The lutetium-lithium pair (Lu_Hf–Liᵢ) in baddeleyite-type hafnium oxide was studied in DFT-r2SCAN, where its binding energy for Lu_Hf′ + Liᵢ• -> (Lu_Hf–Liᵢ)× (isolated defects minus complex) equals 0.29 eV.

Ta on Hf's site next to a vacancy of Hf in HfZrO4 in Pc (an ordered alloy) was studied in DFT-HSE06 (remark: Ta_Hf–v_Hf(-5) may not be converged; some electrons of Ta_Hf(-4) may be the host's own; v_Hf can rearrange into a lower defect), where its binding energy for EF at the CBM (isolated defects minus complex) equals -1.20 eV.

The aluminum-manganese pair (Al_Ga–Mn_Ga) in wurtzite gallium nitride in #186 was studied in DFT-r2SCAN, where its binding energy for Al_Ga× + Mn_Ga•• -> (Al_Ga–Mn_Ga)•• (isolated defects minus complex) equals -0.05 eV, its binding energy for Al_Ga× + Mn_Ga• -> (Al_Ga–Mn_Ga)• (isolated defects minus complex) equals 0.03 eV, its binding energy for Al_Ga× + Mn_Ga× -> (Al_Ga–Mn_Ga)× (isolated defects minus complex) equals 0.04 eV and its binding energy for Al_Ga× + Mn_Ga′ -> (Al_Ga–Mn_Ga)′ (isolated defects minus complex) equals 0.04 eV.

C on Al's site next to Ga on Al's site in alpha-Al2O3 in R-3c was studied in DFT-HSE06, where its binding energy for EF at the VBM (isolated defects minus complex) equals 0.05 eV, its binding energy for EF at midgap (isolated defects minus complex) equals 0.17 eV and its binding energy for neutral pair from neutral constituents (isolated defects minus complex) equals 0.15 eV.

Within DFT-r2SCAN, the fluorine-nitrogen pair (F_O–N_O) in monoclinic zirconia in #14 is found to have a binding energy for F_O• + N_O•• -> (F_O–N_O)••• (isolated defects minus complex) of -0.23 eV and a binding energy for F_O• + N_O′ -> (F_O–N_O)× (isolated defects minus complex) of 0.31 eV.

Within DFT-r2SCAN, a defect pair of a chlorine atom occupying a carbon lattice site and a vanadium atom occupying a silicon lattice site in 4H-silicon carbide in #186 is found to have a binding energy for Cl_C••• + V_Si× -> (Cl_C–V_Si)••• (isolated defects minus complex) of 1.20 eV, a binding energy for Cl_C•• + V_Si× -> (Cl_C–V_Si)•• (isolated defects minus complex) of 2.11 eV, a binding energy for Cl_C•• + V_Si′ -> (Cl_C–V_Si)• (isolated defects minus complex) of 2.10 eV, a binding energy for Cl_C• + V_Si′ -> (Cl_C–V_Si)× (isolated defects minus complex) of 1.62 eV and a binding energy for Cl_C× + V_Si′ -> (Cl_C–V_Si)′ (isolated defects minus complex) of 1.22 eV.

Within DFT-HSE06, the boron-hafnium pair (B_Si–Hf_Si) in quartz (silica) in #154 is found to have a binding energy for B_Si× + Hf_Si× -> (B_Si–Hf_Si)× (isolated defects minus complex) of 0.44 eV and a binding energy for B_Si′ + Hf_Si× -> (B_Si–Hf_Si)′ (isolated defects minus complex) of 0.27 eV.

Within DFT-r2SCAN, the calcium-chlorine pair (Ca_Ga–Cl_O) in monoclinic gallium oxide is found to have a binding energy for Ca_Ga• + Cl_O• -> (Ca_Ga–Cl_O)•• (isolated defects minus complex) of 0.47 eV, a binding energy for Ca_Ga× + Cl_O• -> (Ca_Ga–Cl_O)• (isolated defects minus complex) of 0.19 eV and a binding energy for Ca_Ga′ + Cl_O• -> (Ca_Ga–Cl_O)× (isolated defects minus complex) of 0.49 eV.